First-principles data

formula; symmetry; case; functional; remark; result
MgF2(110) surface; P4_2/mnm; rutile-type structure, 16.3 Å slab, relaxed in the 1×1 cell, cut between atomic planes 0.69 Å apart, with F outermost on both sides, for the F atom 1.19 Å below the outermost atom; DFT-r2SCAN; -; "outward displacement from the bulk site 0.12 Å; lateral displacement from the bulk site 0.06 Å; Bader charge -0.86 e; shortest F-Mg distance 1.963 Å"
gas-phase conversion of MoOCl4 to MoO(SiH3)Cl3 via silylation by SiH4 with release of HCl; -; -; transition-state theory with Eckart tunneling on r2SCAN-D4//ωB97X-D3(BJ) (ωB97X-V for some structures); not checked against measurements; "log10 of the rate constant in cm³ molecule⁻¹ s⁻¹ (100 °C, high-pressure limit) -28.8; log10 of the rate constant in cm³ molecule⁻¹ s⁻¹ (200 °C, high-pressure limit) -25.4; log10 of the rate constant in cm³ molecule⁻¹ s⁻¹ (300 °C, high-pressure limit) -23.1; log10 of the rate constant in cm³ molecule⁻¹ s⁻¹ (400 °C, high-pressure limit) -21.5"
bixbyite In2O3; Ia-3; Rh on In's site, in its lowest form at each charge; DFT-HSE06; "the supercell may bias an open shell's anisotropy; not checked against measurements"; "transition level above the valence band top at a hydrostatic volume change of -1.5% (+1/0) 1.393 eV; transition level above the valence band top at a hydrostatic volume change of +1.5% (+1/0) 1.396 eV; transition level above the valence band top at -2% biaxial strain in the (001) plane in the most favourable orientation (+1/0) 1.384 eV; transition level above the valence band top at +2% biaxial strain in the (001) plane in the most favourable orientation (+1/0) 1.384 eV; transition level above the valence band top at -1% strain under uniaxial stress along [110] in the most favourable orientation (+1/0) 1.401 eV; transition level above the valence band top at +1% strain under uniaxial stress along [110] in the most favourable orientation (+1/0) 1.400 eV"
ferroelectric orthorhombic HfO2; -; substitutional Cd on the Hf site; DFT-r2SCAN; -; "distance from the Cd atom to its nearest neighbour, O (charge 0) 2.13 Å; displacement of the Cd atom from the lattice site (charge 0) 0.07 Å; distance from the Cd atom to its nearest neighbour, O (charge -1) 2.13 Å; displacement of the Cd atom from the lattice site (charge -1) 0.05 Å"